Task: estimate the r2SCAN+rVV10 result for tetragonal Bi2MgO4 (space group P4_2/mbc, tetragonal).
Answer: density ρ 7.60 g/cc, energy relative to competing phases 23 meV per atom and atomization energy per atom 4.42 eV per atom

Q: What does DFT-r2SCAN give for cubic Lu2RuAl (space group Fm-3m, cubic)?
A: The density ρ is 10.02 g/cc, the energy relative to competing phases is 111 meV per atom, the atomization energy per atom is 5.09 eV per atom and the DOS at EF is 0.50 per eV per atom.

Task: estimate the DFT-r2SCAN result for trigonal Ba3Nb2VO9 (space group P-3m1, trigonal).
Answer: density ρ 6.47 g/cc, energy relative to competing phases -25 meV per atom and atomization energy per atom 6.44 eV per atom

Q: What does r2SCAN+U give for tetragonal SrV11As8O35 (space group P4, tetragonal)?
A: The density ρ is 3.97 g/cc and the energy relative to competing phases is 41 meV per atom.

Q: What does DFT-r2SCAN give for ThWCoSi2 (space group Cccm)?
A: The density ρ is 10.24 g/cc, the energy relative to competing phases is 130 meV per atom, the atomization energy per atom is 6.08 eV per atom and the DOS at EF is 0.49 per eV per atom.

Task: estimate the r2SCAN+rVV10 result for triclinic In7SnCAs7S32 (space group P1, triclinic).
Answer: density ρ 3.46 g/cc, energy relative to competing phases 122 meV per atom and atomization energy per atom 3.37 eV per atom

Q: What does DFT-r2SCAN give for tetragonal Ra8SnO6 (space group I4/mmm, tetragonal)?
A: The density ρ is 7.86 g/cc, the energy relative to competing phases is 38 meV per atom and the atomization energy per atom is 4.25 eV per atom.

Task: estimate the DFT-r2SCAN result for hexagonal zirconium(III) nitride (ZrN) (space group P6_3/mmc, hexagonal).
Answer: density ρ 7.12 g/cc, atomization energy per atom 7.05 eV per atom and DOS at EF 0.198 per eV per atom
In experiments on ZrN (NaCl type, Fm-3m), the density is 7.349 g/cm³ (X-ray density) and the cohesive energy is 7.52 eV per atom.

Q: What does r2SCAN+rVV10 give for orthorhombic LaAlTe (space group Cmcm, orthorhombic)?
A: The density ρ is 5.67 g/cc, the energy relative to competing phases is 158 meV per atom, the atomization energy per atom is 4.59 eV per atom and the DOS at EF is 0.34 per eV per atom.

Q: What does DFT-r2SCAN give for tetragonal Mg8Ge3SiO16 (space group P-4m2, tetragonal)?
A: The density ρ is 4.19 g/cc, the energy relative to competing phases is 15 meV per atom and the atomization energy per atom is 5.37 eV per atom.

Task: estimate the DFT-r2SCAN result for Pt (space group Pm-3n).
Answer: density ρ 20.44 g/cc, energy relative to competing phases 274 meV per atom, atomization energy per atom 5.41 eV per atom and DOS at EF 1.72 per eV per atom
Experimentally, Pt (Fm-3m) has a cohesive energy of 5.85 eV per atom (298 K). Experimentally, Pt (native platinum, Fm-3m) has a density of 21.45 g/cm³.

Task: estimate the DFT-r2SCAN result for Zr4O (space group R-3).
Answer: density ρ 6.61 g/cc, energy relative to competing phases 0 meV per atom, atomization energy per atom 6.34 eV per atom and DOS at EF 0.34 per eV per atom

Task: estimate the r2SCAN+rVV10 result for B1 magnesium selenide.
Answer: density ρ 4.24 g/cc and atomization energy per atom 3.73 eV per atom
In experiments on MgSe (Fm-3m), the density is 4.21 g/cm³ (rock salt). In experiments on MgSe (phase not stated), the cohesive energy is 662 kJ/mol (heats of formation).

Task: estimate the DFT-r2SCAN result for rhombohedral lithium hydrogen fluoride (LiHF2) (space group R-3m, rhombohedral).
Answer: density ρ 2.30 g/cc, energy relative to competing phases -19 meV per atom and atomization energy per atom 3.88 eV per atom
Experiment gives it a density of 2.22 g/cm³.

Q: What does DFT-r2SCAN give for orthorhombic TiW2B4 (space group Pmma, orthorhombic)?
A: The density ρ is 11.41 g/cc, the energy relative to competing phases is 5 meV per atom, the atomization energy per atom is 7.16 eV per atom and the DOS at EF is 0.28 per eV per atom.

Task: estimate the DFT-r2SCAN result for tetragonal Pt4Zn (space group I4/m, tetragonal).
Answer: density ρ 18.77 g/cc, energy relative to competing phases 49 meV per atom, atomization energy per atom 5.07 eV per atom and DOS at EF 1.01 per eV per atom

Q: What does DFT-r2SCAN give for cubic ScMgIr2 (space group Fm-3m, cubic)?
A: The density ρ is 12.03 g/cc, the energy relative to competing phases is 10 meV per atom, the atomization energy per atom is 5.76 eV per atom and the DOS at EF is 0.40 per eV per atom.

Task: estimate the DFT-r2SCAN result for monoclinic ZrTi2N3 (space group C2/m, monoclinic).
Answer: density ρ 6.10 g/cc, energy relative to competing phases 57 meV per atom, atomization energy per atom 6.79 eV per atom and DOS at EF 0.40 per eV per atom

Q: What does DFT-r2SCAN give for orthorhombic MgRe2N4 (space group Pnnm, orthorhombic)?
A: The density ρ is 10.06 g/cc and the atomization energy per atom is 5.63 eV per atom.

Q: What does r2SCAN+rVV10 give for monoclinic CaSc7In8HTe16 (space group Cm, monoclinic) (no spin)?
A: The density ρ is 5.55 g/cc, the atomization energy per atom is 3.82 eV per atom and the DOS at EF is 0.04 per eV per atom.

Task: estimate the r2SCAN+U result for orthorhombic copper(I) orthovanadate (Cu3VO4) (space group Pnnm, orthorhombic).
Answer: density ρ 5.59 g/cc and energy relative to competing phases 24 meV per atom

Task: estimate the r2SCAN+rVV10 result for MnSnTe2 (space group R-3m).
Answer: density ρ 6.34 g/cc, atomization energy per atom 3.36 eV per atom and DOS at EF 0.042 per eV per atom

Task: estimate the r2SCAN+rVV10 result for 2H-molybdenum(IV) telluride (space group P6_3/mmc, hexagonal).
Answer: density ρ 7.57 g/cc, energy relative to competing phases -79 meV per atom and atomization energy per atom 3.98 eV per atom
Measurements on it find a density of 7.78 g/cm³ (hexagonal, powder, theoretical density from lattice constants) and a cohesive energy of 4.05 eV per atom (heats of formation).

Q: What does r2SCAN+rVV10 give for tetragonal CsSrMgF5 (space group P4/nmm, tetragonal)?
A: The density ρ is 4.68 g/cc and the atomization energy per atom is 4.90 eV per atom.